Calculated properties

ScGaS3 (Pnma) | DFT-r2SCAN | upper limit of the phonon spectrum: 415 cm⁻¹ | frequency of the uppermost LO branch as q → 0: 415 cm⁻¹ | ⟨ωph⟩: 229 cm⁻¹ | Debye temperature from the mean lattice vibrational frequency: 440 K | largest gap in the phonon spectrum: 0 cm⁻¹ | energy of zero-point lattice vibrations: 42.7 meV per atom
La2HfO5 (Pnma) | DFT-r2SCAN | upper limit of the phonon spectrum: 766 cm⁻¹ | frequency of the uppermost LO branch as q → 0: 755 cm⁻¹ | ⟨ωph⟩: 299 cm⁻¹ | Debye temperature from the mean lattice vibrational frequency: 574 K | largest gap in the phonon spectrum: 60 cm⁻¹ | energy of zero-point lattice vibrations: 55.7 meV per atom
ZrMn6Ge6 (P6/mmm) | DFT-r2SCAN (remark: may be too low, without LO-TO splitting) | upper limit of the phonon spectrum: 354 cm⁻¹
PtIn6Si2O9 (Fm-3m) | DFT-r2SCAN | upper limit of the phonon spectrum: 940 cm⁻¹ | frequency of the uppermost LO branch as q → 0: 902 cm⁻¹ | ⟨ωph⟩: 338 cm⁻¹ | Debye temperature from the mean lattice vibrational frequency: 649 K | largest gap in the phonon spectrum: 272 cm⁻¹ | energy of zero-point lattice vibrations: 62.9 meV per atom
1T-HfSe2 (P-3m1) | r2SCAN+rVV10 | upper limit of the phonon spectrum: 233 cm⁻¹ | frequency of the uppermost LO branch as q → 0: 231 cm⁻¹ | ⟨ωph⟩: 141 cm⁻¹ | Debye temperature from the mean lattice vibrational frequency: 270 K | largest gap in the phonon spectrum: 0 cm⁻¹ | energy of zero-point lattice vibrations: 26.2 meV per atom
Na2CuScF7 (Pnma) | DFT-r2SCAN | upper limit of the phonon spectrum: 618 cm⁻¹ | frequency of the uppermost LO branch as q → 0: 618 cm⁻¹ | ⟨ωph⟩: 258 cm⁻¹ | Debye temperature from the mean lattice vibrational frequency: 494 K | largest gap in the phonon spectrum: 0 cm⁻¹ | energy of zero-point lattice vibrations: 47.9 meV per atom
Sr4SiP4 (P42/nmc) | r2SCAN+rVV10 | upper limit of the phonon spectrum: 445 cm⁻¹ | frequency of the uppermost LO branch as q → 0: 445 cm⁻¹ | ⟨ωph⟩: 188 cm⁻¹ | Debye temperature from the mean lattice vibrational frequency: 361 K | largest gap in the phonon spectrum: 75 cm⁻¹ | energy of zero-point lattice vibrations: 35.0 meV per atom
AgSO4 (P-1) | DFT-r2SCAN | upper limit of the phonon spectrum: 1141 cm⁻¹ | frequency of the uppermost LO branch as q → 0: 1141 cm⁻¹
Sr2(O2)F2 (C2/m) | DFT-r2SCAN | upper limit of the phonon spectrum: 903 cm⁻¹ | ⟨ωph⟩: 251 cm⁻¹ | Debye temperature from the mean lattice vibrational frequency: 482 K | largest gap in the phonon spectrum: 481 cm⁻¹ | energy of zero-point lattice vibrations: 46.7 meV per atom | mass-specific isochoric heat capacity at 298 K: 0.532 J g⁻¹ K⁻¹
La2BiInO7 (Imma) | DFT-r2SCAN | upper limit of the phonon spectrum: 655 cm⁻¹ | ⟨ωph⟩: 295 cm⁻¹ | Debye temperature from the mean lattice vibrational frequency: 566 K | largest gap in the phonon spectrum: 30 cm⁻¹ | energy of zero-point lattice vibrations: 54.9 meV per atom | mass-specific isochoric heat capacity at 298 K: 0.317 J g⁻¹ K⁻¹
PdIrF6 (R-3) | DFT-r2SCAN | upper limit of the phonon spectrum: 621 cm⁻¹ | frequency of the uppermost LO branch as q → 0: 621 cm⁻¹ | ⟨ωph⟩: 282 cm⁻¹ | Debye temperature from the mean lattice vibrational frequency: 542 K | largest gap in the phonon spectrum: 52 cm⁻¹ | energy of zero-point lattice vibrations: 52.5 meV per atom
K2ZrF6 (C2/c) | DFT-r2SCAN | upper limit of the phonon spectrum: 563 cm⁻¹ | frequency of the uppermost LO branch as q → 0: 562 cm⁻¹ | ⟨ωph⟩: 250 cm⁻¹ | Debye temperature from the mean lattice vibrational frequency: 479 K | largest gap in the phonon spectrum: 0 cm⁻¹ | energy of zero-point lattice vibrations: 46.5 meV per atom
WMo3Te2S6 (P-6m2) | r2SCAN+rVV10 (remark: may be too low, without LO-TO splitting) | upper limit of the phonon spectrum: 457 cm⁻¹
SrCoP2O7 (P21/c) | r2SCAN+U | upper limit of the phonon spectrum: 1199 cm⁻¹ | frequency of the uppermost LO branch as q → 0: 1199 cm⁻¹ | ⟨ωph⟩: 476 cm⁻¹ | Debye temperature from the mean lattice vibrational frequency: 912 K | largest gap in the phonon spectrum: 166 cm⁻¹ | energy of zero-point lattice vibrations: 88.5 meV per atom
MgIn2Te4 (I-4) | r2SCAN+rVV10 | upper limit of the phonon spectrum: 272 cm⁻¹ | frequency of the uppermost LO branch as q → 0: 272 cm⁻¹ | ⟨ωph⟩: 122 cm⁻¹ | Debye temperature from the mean lattice vibrational frequency: 233 K | largest gap in the phonon spectrum: 55 cm⁻¹ | energy of zero-point lattice vibrations: 22.6 meV per atom
Ca4P6N12S (I-43m) | DFT-r2SCAN | upper limit of the phonon spectrum: 1255 cm⁻¹ | ⟨ωph⟩: 534 cm⁻¹ | Debye temperature from the mean lattice vibrational frequency: 1024 K | largest gap in the phonon spectrum: 164 cm⁻¹ | energy of zero-point lattice vibrations: 99.2 meV per atom | mass-specific isochoric heat capacity at 298 K: 0.647 J g⁻¹ K⁻¹